DFT results

When Rh8W (space group I4/mmm) is calculated with GAM (remark: doubtful: it includes the strain energy of another functional's geometry), the formation energy is -0.1 eV/atom.
When Al6Ti4WMo (space group Cm) is calculated with PBEsol, the formation energy is -0.3 eV/atom.
We ran r2SCAN on NiCo5Mn6 (space group Immm) and found that its formation energy is -0.2 eV/atom.
We ran r2SCAN on Mo2WTaGe4Si4 (space group Imm2) and found that its formation energy is -0.2 eV/atom.